We ran r²SCAN on HSE06 geometries on boron on the carbon site (BC) in zinc-blende silicon carbide (3C polytype, charge 0, spin 1/2, about C1 symmetry, nucleus: Si with 3 C at 1.88 to 1.91 Å and 1 B at 1.93 Å, 1.93 Å from the atom with the most spin) (remark: the isotropic part lacks core polarization) and found that its isotropic HFCC of ²⁹Si is 12.6 MHz and its axial component b of the ²⁹Si hyperfine tensor (A∥ = a + 2b) is -2.79 MHz.

We ran transition-state theory on optB88-vdW//r²SCAN+rVV10 on the reaction [C4H7O2]* + Ru(EtCp)2 → EtCp* + [C4H7O2]Ru(EtCp) (Ru(EtCp)2 = bis(ethylcyclopentadienyl)ruthenium) at a full inhibitor layer of butanoic acid (bound by nPrCOOH + NH2* → C4H7O2* + NH3; 4.3 per nm²) on amorphous Si3N4 film surface with NH2 and NH site densities of 4.3 and 4.3 nm⁻², respectively (at a gas pressure of 10 Pa, in a 1.16 nm² simulation cell) (remark: not checked against measurements; from a constrained structure, not a true saddle; its edge-sharing tetrahedra may be unusually reactive; one patch of a glass that a learned potential made; the slab has a lower form; with estimated vibrations) and found that its log10 of the forward rate constant from the adsorbed state (s⁻¹) at 250 °C is -66.6.

We ran DFT (PBEsol) on TiO2 in the rutile structure ((111) layer biaxially strained by +2%, C2 space group) (remark: not checked against measurements; functionals give different space groups) and found that its total-energy difference (strained minus stress-free cell) is 25.6 meV per formula unit and its average biaxial stress (+ tensile, − compressive) is 6.2 GPa.

We ran r²SCAN with semicore states on an O atom (bonded to 3 Ga at 1.83 to 1.95 Å) in amorphous In-Ga-Zn oxide (In:Ga:Zn = 1:2:1) (defect-free, quenched sample 2) (remark: such values missed their lab check; a learned potential made the glass) and found that its ¹⁷O C_Q is 5.01 MHz.